Simulation summary

A Li substitutional on Mg neighboring a N substitutional on O (Li_Mg–N_O) in MgO in Fm-3m, cubic (net charge +3, electron spin 1/2, roughly Cs local symmetry) was studied in r2SCAN on HSE06 geometries, where its sum of Li atomic spin populations equals 0.03 electrons, its sum of Mg atomic spin populations equals 0.02 electrons, its sum of N atomic spin populations equals 0.57 electrons and its sum of O atomic spin populations equals 0.38 electrons.